Simulation summary

[r2SCAN] Cu3Au4 [I4/mmm]: volume = 15.0 Å³/atom
[r2SCAN] Al2Pd3Hf3 (20-3) surface [C2/m, no. 12]: surface energy = 1.87 J/m2
[r2SCAN] Ca6HfO8 [Fm-3m], (100) surface: surface energy = 0.84 J/m2
[the study of a defect (r²SCAN+rVV10, against HSE06's band edges)] AcH2I [P-3m1], Sr on Ac's site: defect's formation energy in mid-gap, under the growth that favours it = 1.76 eV
[r2SCAN] La5Sn4 [Pnma]: bulk modulus = 48 GPa
[r²SCAN+rVV10] NiSr4 [Cmcm, no. 63]: shear modulus = 10 GPa, Young's modulus = 25 GPa
[r2SCAN] BiPd6Sc [P4/mmm, no. 123]: density = 11.26 g/cm³, energy above competing phases = -4 meV/atom, cohesive energy = 4.42 eV/atom, states at Fermi level = 0.23 per eV per atom
[HSE06] Ca3PbTe4 [Cmmm]: calculated least direct gap = 2.79 eV, calculated band gap with spin-orbit coupling = 2.18 eV
[r²SCAN+rVV10] CsSbF6 (11-20) surface [R-3, no. 148]: semilocal electron affinity = 3.77 eV, semilocal ionisation energy = 10.12 eV
[the study of a defect (r²SCAN+rVV10, against HSE06's band edges, with one trapped carrier's self-interaction removed)] GaMg2AgTe4 [I-42m, no. 121], F in an interstitial position: defect's formation energy in mid-gap, under the growth that favours it = 0.99 eV, interstitial's formation energy in mid-gap, from its element = -3.84 eV
[the study of doping limits (r²SCAN+rVV10, against HSE06's band edges)] ordered CdSnAs0.5P1.5 [C2, no. 5]: n-type doping limit below the conduction-band bottom = -0.39 eV, p-type doping limit above the valence-band top = 0.09 eV, lower doping limit = -0.39 eV
[derived from HSE06, and from the study of self-trapping (r²SCAN, with the carrier's self-interaction removed), with any spin-orbit correction] GaZn2O2N [Cmc21, no. 36]: calculated band gap, with any spin-orbit shift, less the depth of the self-trapped hole's level = 2.15 eV
[r²SCAN+rVV10] WRu3 [P-6m2]: volume = 14.0 Å³/atom
[r²SCAN+rVV10] ordered CuIn0.5Al0.5SeS [P1, no. 1]: volume = 21.1 Å³/atom
[r2SCAN] PtMg2Y [Cmcm, no. 63]: shear modulus = 32 GPa, Young's modulus = 84 GPa
[r2SCAN] Fe4Co8Ga3Si [R-3m]: volume = 11.3 Å³/atom
[r²SCAN+rVV10] YRu2SiC [Cmcm]: density = 7.41 g/cm³, energy above competing phases = -73 meV/atom, cohesive energy = 6.75 eV/atom, states at Fermi level = 0.44 per eV per atom
[HSE06] Ag3NdTe3 [R-3, no. 148] (remark: 4f levels left out): calculated band gap = 1.65 eV
[HSE06] Hf4MgSr23O32 [Cmmm, no. 65]: calculated band gap = 5.11 eV
[r2SCAN] VUC2 (10-14) surface [R-3m, no. 166]: surface energy = 1.37 J/m2
[r2SCAN] CdPd5FeMn [P4/mmm, no. 123], neutral Fe vacancy, Fe-rich: defect formation energy = 1.61 eV
[G0W0@r²SCAN] Sr2SnS4 [Ama2], start: r²SCAN: least direct gap by G0W0 from r2SCAN = 4.20 eV, excess of the least direct gap over the band gap by G0W0 from r2SCAN = 0.02 eV
[r2SCAN] AgRb3Si4 [Pmmn, no. 59]: energy of formation = -0.11 eV/atom
[DD-r²SCANH with spin-orbit coupling] Nb3LiCl8 [Cmce, no. 64]: calculated band gap = 1.94 eV
[a fit to the RPA's screening (on r²SCAN's bands)] SnC2O4 [C2/c, no. 15]: inverse range of the screening = 1.32 Å⁻¹
[r2SCAN] V20PdSi4C7 [Cmm2], (001) surface: surface energy = 2.43 J/m2
[r²SCAN+rVV10] Re2KO4F7 (001) surface [P2/c, no. 13]: surface energy = 0.15 J/m2
[r²SCAN+rVV10] OsCd3In8Sn4As16 [I-4m2], (101) surface: surface energy = 0.68 J/m2
[r2SCAN] Co2Si (013) surface [Pnma, no. 62]: surface energy = 2.08 J/m2
[r²SCAN+rVV10] Ti3WC4 [R-3m], (01-18) surface: surface energy = 1.91 J/m2
[r²SCAN+U+rVV10] NiTeO3 [Pnma]: calculated band gap = 2.89 eV
[r2SCAN] sulvanite NbCu3S4 [P-43m, no. 215], neutral S vacancy: change of the net moment by a vacancy = 0.00 μB